Computed values

| Compound | Space group | System | Theory | Remark | Defect formation energy [eV] |
|---|---|---|---|---|---|
| NiFeSb | R3m | neutral Fe vacancy, 24-atom cell, from the pure elements | r2SCAN meta-GGA | - | 0.01 |
| GaSe | - | neutral Se vacancy in a sheet, 36-atom cell, Se-rich | PET-OMat-S (machine-learned potential) | - | 2.70 |
| Cd1 Mg1 Se5 Zn3 | Imm2, orthorhombic | neutral Se-site vacancy (site 2 of 5), 30-atom simulation cell, with respect to the elemental phases | DFT-LDA | doubtful: it includes the strain energy of another functional's geometry | 3.68 |
| Ge1 Mg1 N2 | P3m1, trigonal | neutral N-site vacancy (next to 1 Ge and 3 Mg), 36-atom simulation cell, with respect to the elemental phases | PET-OMat-S+D3(BJ) (machine-learned potential) | - | 1.33 |
| Cd2SeTe | P3m1 | neutral Se-on-Te antisite, 36-atom cell, from the pure elements | GGA-PBEsol | - | -0.42 |
| Al3 As1 P2 | P3m1, trigonal | neutral P-on-Al antisite defect (next to 4 P), 24-atom simulation cell, with respect to the elemental phases | GGA-PBEsol | - | 2.61 |
| Br6 Ir1 Ru1 | P-31m, trigonal | neutral Br-site vacancy, 24-atom simulation cell, with respect to the elemental phases | PBE+D3(BJ) | - | 2.39 |
| AgAlSeTe | I212121 | neutral Ag vacancy, 32-atom cell, from the pure elements | SevenNet-0 (machine-learned potential) | - | 0.16 |
| Hf1 O8 Ti3 | Cmmm, orthorhombic | neutral O-site vacancy (site 1 of 3), 24-atom simulation cell, with respect to the elemental phases | DFT-LDA | doubtful: it includes the strain energy of another functional's geometry | 5.06 |
| Ge3Si7 | P1 | neutral H interstitial, 30-atom cell, Ge-rich | GGA-PBE | - | 1.48 |
| 1T-NbS2 | - | neutral S interstitial, in-plane strain: +1% biaxial, plane: (0001), cell size: 27 atoms, μ_Nb at the Nb-rich limit | PET-OMat-S (machine-learned potential) | doubtful: it includes the strain energy of another functional's geometry | 4.39 |
| La2Al2I | P63/mmc | neutral I interstitial, 40-atom cell, from the pure elements | r2SCAN+D3(BJ)-ATM | doubtful | 0.51 |
| As1 Si1 Ta1 | P4/nmm, tetragonal | neutral interstitial H, 24-atom simulation cell, with respect to the elemental phases | GGA-PBE | - | 1.30 |
| Mo1 S1 Se3 W1 | P3m1, trigonal | neutral Mo-on-W antisite defect, 24-atom simulation cell, with respect to the elemental phases | r2SCAN+rVV10 | doubtful: it includes the strain energy of another functional's geometry | -0.45 |
| Cd1 Pt1 Y1 | I4mm, tetragonal | neutral Cd-site vacancy, 27-atom simulation cell, with respect to the elemental phases | GGA-PBEsol | - | 0.09 |
| Cu1 Na1 Se1 | P4/nmm, tetragonal | neutral Se-site vacancy, 24-atom simulation cell, with respect to the elemental phases | r2SCAN meta-GGA | - | 2.84 |